Computed values

Si₂C (P2/m, No. 10) / SCAN+rVV10 / electronic density of states near the Fermi level (within about 0.4 eV): 0.106 states/eV per atom